First-principles data

compound	case	functional	remark	result
a-HfO2 (6.7 OH/nm²)	reaction HfCp(NMe2)3 → HfCp(NMe2)3* (between the inhibitors; HfCp(NMe2)3 = (cyclopentadienyl)tris(dimethylamido)hafnium) at a full inhibitor layer of 1,3-dimethylimidazol-2-ylidene (bound by IMe + H* → C5H9N2*; 0.8 per nm²), supercell area 1.19 nm², p_gas = 10 Pa	transition-state theory on r²SCAN+rVV10	not checked against measurements; from a constrained structure, not a true saddle; one patch of a glass that a learned potential made; the product can fall back, so it assumes a further step that takes 1 s; the top may be a constrained point on the way into the layer; with estimated vibrations	log10 of the site-normalised net rate (s⁻¹) at 150 °C, parallel reactions not considered 3.1; log10 of the site-normalised net rate (s⁻¹) at 250 °C, parallel reactions not considered -1.1; log10 of the site-normalised net rate (s⁻¹) at 350 °C, parallel reactions not considered -4.0
a-Ta2O5 (4.7 OH/nm²)	reaction Ru(cymene)(chd) → Ru(cymene)* + chd (Ru(cymene)(chd) = (1,3-cyclohexadiene)(p-cymene)ruthenium), supercell area 1.27 nm², p_gas = 10 Pa	transition-state theory on HSE06-D3(BJ)//r²SCAN+rVV10	r2SCAN+rVV10 missed its lab check on sticking probabilities; a lower path may exist; its electronic state is in doubt; one patch of a glass that a learned potential made; the slab has a lower form; with estimated vibrations	log10 of the site-normalised net rate (s⁻¹) at 150 °C, parallel reactions not considered -23.3; log10 of the site-normalised net rate (s⁻¹) at 250 °C, parallel reactions not considered -16.2; log10 of the site-normalised net rate (s⁻¹) at 350 °C, parallel reactions not considered -13.2; log10 of the site-normalised net rate (s⁻¹) at 450 °C, parallel reactions not considered -11.6
uncovered t-W2N(001), β-Mo2N prototype	reaction MoCl5 → MoCl4* + Cl*, supercell area 1.46 nm², p_gas = 10 Pa	transition-state theory on r²SCAN+rVV10	this method missed its lab check on sticking probabilities; its electronic state is in doubt; no saddle was found; the product can fall back, so it assumes a further step that takes 1 s; the slab has a lower form	log10 of the site-normalised net rate (s⁻¹) at 150 °C, parallel reactions not considered -1.6; log10 of the site-normalised net rate (s⁻¹) at 250 °C, parallel reactions not considered -1.2; log10 of the site-normalised net rate (s⁻¹) at 350 °C, parallel reactions not considered -0.9; log10 of the site-normalised net rate (s⁻¹) at 450 °C, parallel reactions not considered -0.6
amorphous Al2O3 slab terminated by 7.2 F per nm²	reaction RuCp2 → Ru(C5H5)* + C5H5* (RuCp2 = bis(cyclopentadienyl)ruthenium), supercell area 1.11 nm², p_gas = 10 Pa	transition-state theory on rev-vdW-DF2//r²SCAN+rVV10	this method missed its lab check on sticking probabilities; a lower path may exist; a structure isn't fully relaxed; one patch of a glass that a learned potential made; the product can fall back, so it assumes a further step that takes 1 s; the slab has a lower form	log10 of the site-normalised net rate (s⁻¹) at 150 °C, parallel reactions not considered -37.9; log10 of the site-normalised net rate (s⁻¹) at 250 °C, parallel reactions not considered -33.1; log10 of the site-normalised net rate (s⁻¹) at 350 °C, parallel reactions not considered -29.9; log10 of the site-normalised net rate (s⁻¹) at 450 °C, parallel reactions not considered -27.5
half-monolayer Cl adsorbed in the fourfold hollows of Cu(100) (c(2×2) overlayer)	reaction MoO2Cl2 → MoO2Cl2 (which only trades Cl with the surface, and is left with no bond to it), supercell area 1.01 nm², p_gas = 10 Pa	transition-state theory on optB88-vdW//r²SCAN+rVV10	r2SCAN+rVV10 missed its lab check on sticking probabilities; a higher saddle may lie on the way; a product has no bond to the surface, and might desorb; the product can fall back, so it assumes a further step that takes 1 s; the saddle may be that of another motion	log10 of the site-normalised net rate (s⁻¹) at 150 °C, parallel reactions not considered -7.6; log10 of the site-normalised net rate (s⁻¹) at 250 °C, parallel reactions not considered -8.6; log10 of the site-normalised net rate (s⁻¹) at 350 °C, parallel reactions not considered -9.2; log10 of the site-normalised net rate (s⁻¹) at 450 °C, parallel reactions not considered -9.6
Ru(0001) precovered with one monolayer of H in threefold fcc hollows	reaction Hf(MeCp)2Me(OMe) → C14H19HfO* + H* (by C-H scission; Hf(MeCp)2Me(OMe) = methoxo(methyl)bis(methylcyclopentadienyl)hafnium), supercell area 1.01 nm², p_gas = 10 Pa	transition-state theory on r²SCAN+rVV10	this method missed its lab check on sticking probabilities; another reaction may be faster; assumes that the H is carried off; crowded by its periodic images	log10 of the site-normalised net rate (s⁻¹) at 150 °C, parallel reactions not considered -9.8; log10 of the site-normalised net rate (s⁻¹) at 250 °C, parallel reactions not considered -8.3; log10 of the site-normalised net rate (s⁻¹) at 350 °C, parallel reactions not considered -7.3; log10 of the site-normalised net rate (s⁻¹) at 450 °C, parallel reactions not considered -6.5
pristine W(110)	reaction [C6H5O]* + Hf(NMe2)4 → NMe2* + [C6H5O]Hf(NMe2)3* (Hf(NMe2)4 = tetrakis(dimethylamido)hafnium) at a full inhibitor layer of phenol (bound by phenol → C6H5O* + ½ H2; 2.7 per nm²), supercell area 1.48 nm², p_gas = 10 Pa	transition-state theory on r²SCAN+rVV10	not checked against measurements; an unconfirmed saddle; the product can fall back, so it assumes a further step that takes 1 s; with estimated vibrations	log10 of the site-normalised net rate (s⁻¹) at 150 °C, parallel reactions not considered -13.1; log10 of the site-normalised net rate (s⁻¹) at 250 °C, parallel reactions not considered -14.4; log10 of the site-normalised net rate (s⁻¹) at 350 °C, parallel reactions not considered -15.2
pristine Mo(110)	reaction Mo(CO)6 → Mo(CO)5* + CO* at a full inhibitor layer of diethyl sulfide (bound by Et2S → C2H5S* + C2H5*; 2.6 per nm²), supercell area 1.54 nm², p_gas = 10 Pa	transition-state theory on optB88-vdW//r²SCAN+rVV10	not checked against measurements; from a constrained structure, not a true saddle; other bonds change too; the inhibitors move aside, over an unknown barrier; the top may be a constrained point on the way into the layer; with estimated vibrations	log10 of the site-normalised net rate (s⁻¹) at 150 °C, parallel reactions not considered -12.3; log10 of the site-normalised net rate (s⁻¹) at 250 °C, parallel reactions not considered -10.6; log10 of the site-normalised net rate (s⁻¹) at 350 °C, parallel reactions not considered -9.4